carbon-doped InSb (F-43m) with a dopant concentration of 4.5×10²⁰ atoms/cm³ (3.12% of the indium replaced), periodic neutral dopants, pristine r2SCAN+rVV10 cell; r²SCAN (remark: not checked against measurements); mean linear eigenstrain of the cell: -0.581 %; fractional lattice constant change divided by dopant number density: -12.89 Å³; calculated strain-only band gap change ΔE_g on doping: 0.106 eV
rock salt MgO, substitutional rhodium impurity at the magnesium site (RhMg), charge -1, spin 1, about Oh symmetry, nucleus: Mg with 6 O at 1.97 to 2.12 Å, 4.25 Å from the atom with the most spin, mean of 6 alike; r²SCAN on HSE06 geometries; ²⁵Mg NQCC: -7.06 MHz; ∫(ρ↑ − ρ↓) dV over the atom's Voronoi cell: 0.006 electrons
MFM capacitor at V = 0 (film: Pca21 Hf₀.₅Zr₀.₅O₂ (001), both electrodes: Mo (110)), ordered-alloy slab of 8 cation planes, bcc Mo strained to fit the slab, abrupt single-domain approximation, all terminating cations at the upper interface exchanged for Sc with 1/2 O taken out there for each, downward polarization with respect to cubic fluorite; r²SCAN+rVV10 (remark: not checked against measurements); change in conduction band offset at the top electrode relative to the stoichiometric interface: 0.97 eV
surface reaction H₂O* → OH* + H* over Rh(111) in the presence of 1.9 adsorbed acac groups per nm², 1.57 nm² cell, acac: acetylacetonate; harmonic transition-state theory on r²SCAN+rVV10//rev-vdW-DF2 (remark: the same calculation in rev-vdW-DF2 missed its lab check on clean surfaces' barriers; any barrier to entering the layer is left out; the slab's lower magnetic state isn't used); log10 of the reactive uptake coefficient at 300 °C, excluding site blocking by the layer: -3.1